Simulation summary

## MgZn2S3 (I-4m2), (100) surface, 7.7 Å film
AM05 results
ionization potential: 6.19 eV

## (010)-oriented Cu2HgGeSSe3 surface (Cm), d_slab = 12.1 Å
HSE12s results
ionization potential: 6.18 eV

## Cd4HgS4Te (Imm2), (100) surface, 8.5 Å film
DFT (PBEsol) results
ionization potential: 5.32 eV

## MnBiO4 (I41/amd), (110) surface, 5.1 Å film
HSE06 hybrid DFT results
ionization potential: 6.83 eV

## (11-20)-oriented In3Al2Sb5 surface (R3m), d_slab = 4.5 Å
r2SCAN meta-GGA results
ionization potential: 5.17 eV

## (100)-oriented Li2PtF6 surface (P42/mnm), d_slab = 4.6 Å
mTASK results
ionization potential: 8.44 eV

## Mg2SeI2 (P-3m1), 2D slab, 3-layer
HISS+SOC results
ionization potential: 6.69 eV

## (11-20)-oriented RbScTe2 surface (R-3m), d_slab = 10.6 Å
HSE06 hybrid DFT results
ionization potential: 4.49 eV